| formula | system | functional | remark | result |
|---|---|---|---|---|
| reaction Mo(N(CH3)2)4(g) + 3 Zn(C2H5)2(g) → Mo(s) + 3 Zn(g) + HN(CH3)2(g) + 15/2 C2H4(g) + 3 HCN(g) + 7 H2(g) | - | ωB97M(2) with measured sublimation enthalpies | the same calculation in ωB97M-V missed its lab check | enthalpy change of the reaction at 298 K 10.18 eV |
| the aqueous cleavage of the Ge-O bond of Ge(OH)2F-OGe(OH)3 (a cluster model of GeO2) by HF2⁻ | 3 further explicit waters, etchant at 1 mol/L, associative path | r2SCAN-D4/SMD//B3LYP-D4 | this method missed its lab check | largest free energy barrier at 25 °C measured from the reactants or any preceding minimum 29.1 kJ/mol; log10 of the reaction rate per bond in 1/s from the Eyring equation at 25 °C with 1 M etchant 7.7 |
| oxygen vacancy near the a-Al₂O₃/a-InGaZn₄O₇ interface | 2.6 Å into the amorphous InGaZn4O7 from interface 2, total charge +2, reaction: H in the O vacancy + H on a nearby anion → the vacancy + H2 | r2SCAN + harmonic transition-state theory | one path at one site in one model; only H's modes are counted; no tunnelling; not checked against measurements | kinetic isotope effect on the reverse rate constant, k_H/k_D, at 125 °C 2.3; kinetic isotope effect on the reverse rate constant, k_H/k_D, at 400 °C 2.0 |
| the reaction CCHCH2CCCH2CH2CHO* → CCHCH2CCCH2CH2CO* + H* on Ir(211) | - | optB88-vdW//rev-vdW-DF2 | the same calculation in rev-vdW-DF2 missed its lab check | forward barrier E_a,fwd, referenced to the adsorbed reactant 0.50 eV |
| baddeleyite-type hafnia | Cd-on-Hf substitution (CdHf), net spin 0 μB at charge 0 and 1 μB at charge -1 | HSE06 | a lower electronic state was found; one charge is never the lowest (negative U); from an extrapolated curve; such values missed their lab check | reorganization energy in charge state -1, from the optimized geometry of charge state 0 4.28 eV |
| Si(100)-(2×1) surface with every surface dimer terminated by one H per atom | etch step (*Si)2SiF2 + HF(g) + HF(g) → (*Si)SiF3 + *SiH + HF(g) (HF breaking the Si-Si back bond, with a second HF as the proton's relay; once the site has reacted with 1 HF), 1.18 nm² cell | transition-state theory on ωB97M-V//r2SCAN+rVV10 | r2SCAN+rVV10 missed its lab check on barriers; other bonds change too | log10(k/s⁻¹) from the adsorbed state at 25 °C -17.7; log10(k/s⁻¹) from the adsorbed state at 250 °C -5.4; log10(k/s⁻¹) from the adsorbed state at 600 °C 1.1 |
| amorphous In-Ga-Zn oxide (In:Ga:Zn = 2:1:3) | O atom (bonded to 2 In and 1 Ga; 3.75 Å from the defect) at interstitial H (charge -1; as H on metal; nearest metals In at 1.7 Å, Ga at 2.6 Å, Zn at 2.7 Å, Ga at 2.8 Å and Zn at 3.1 Å) | HSE06 on r2SCAN geometries | such values missed their lab check; a learned potential made the glass; usually not the lowest form at this charge; includes a lasting rearrangement of the glass | oxygen-17 quadrupolar coupling C_Q -5.21 MHz |
| wurtzite aluminum nitride | Ge-on-N substitution (GeN), net spin 2 μB at charge +3 and 3 μB at charge +2 | r2SCAN + one-dimensional multiphonon theory with HSE06 coupling | one charge is never the lowest (negative U); a lower electronic state was found; the repulsion is overstated; such values missed their lab check badly, and real capture can be far faster | direct nonradiative multiphonon hole capture cross section at T = 300 K, initial charge state +2 3.7e-22 cm² |
| the aqueous reaction HCl + Ti(OH)3(OTiF(OH)2) → TiFCl(OH)2 + Ti(OH)4 | undissociated molecules at 1 mol/L in pure water, no explicit solvent | LC-ωPBE-D3(BJ)/SMD//B3LYP-D4 | checked against only a few measurements | reaction free energy at 25 °C -13.8 kJ/mol |
| an adlayer of atomic Br on Sc/Si-terminated ScSi(010) (axes c < a < b) | 1.16 nm² cell | rev-vdW-DF2 | not checked against measurements; the surface itself rearranges; at best metastable in rev-vdW-DF2; the program warned about an electronic state | average formation energy per adsorbate at a coverage of 10.3 nm⁻², relative to gas-phase Br₂ -1.95 eV |
| gaseous Mo(NtBu)2(NH2)2⁻ | doublet, anion of: diamidobis(tert-butylimido)molybdenum | ωB97X-D3(BJ) | - | highest Hirshfeld spin population on one tert-butylimido ligand 0.03; Hirshfeld spin population per amido ligand 0.07 |
| non-crystalline InGaZnO₄ | In atom (neighbours O at 2.14, 2.16, 2.31 and 2.43 Å; nearest metal Zn at 3.01 Å; 2.47 Å from the defect) with the most spin in its sphere at an O vacancy holding one H (charge 0; as H on metal; the missing O was bonded to 1 In, 1 Ga and 1 Zn; nearest metals Ga at 1.8 Å, Zn at 2.1 Å, In at 2.5 Å, Zn at 2.7 Å and Zn at 3.2 Å) | r2SCAN | a learned potential made the glass; it may ionize in a larger cell; this form is never the stable one in HSE06 | s-orbital spin population in the atom's PAW sphere 0.178 electrons; on-site p spin magnetisation within the PAW radius 0.056 electrons; d-projected spin population within the atomic PAW sphere 0.004 electrons |